At the DFT-r2SCAN level, Lu2Si2O7 [#227] shows a formation energy per atom of -3.37 eV/atom.
According to DFT-r2SCAN, Cu2SiTe2Se [#36] has a formation energy per atom of -0.16 eV/atom.
According to DFT-r2SCAN, MnP-type NiSi [#62] has a formation energy per atom of -0.47 eV/atom. In experiments on NiSi (Pnma), the formation enthalpy is -20.6 kcal/mol (298 K).
At the r²SCAN+rVV10 level, Cs5B2C4 [#20] shows a formation energy per atom of 0.03 eV/atom.
According to r²SCAN+rVV10, Na3TeF [#221] has a formation energy per atom of -1.87 eV/atom.
At the HSEsol level, LaYMgO4 [#107] shows a formation energy per atom of -3.29 eV/atom.
According to DFT-r2SCAN, Zn4TeS3 [#160] has a formation energy per atom of -0.82 eV/atom.
At the DFT-HSE06 level, Tl2GeO3 [#36] shows a formation energy per atom of -1.18 eV/atom.
At the DFT-r2SCAN level, tetragonal TaRu shows a formation energy per atom of -0.35 eV/atom.
According to r²SCAN+rVV10, WSi2N4 [#194] has a formation energy per atom of -1.17 eV/atom.
According to DFT-r2SCAN, BaPtGe [#187] has a formation energy per atom of -0.86 eV/atom.
According to DFT-r2SCAN, CrTi4N5 [#12] has a formation energy per atom of -1.70 eV/atom.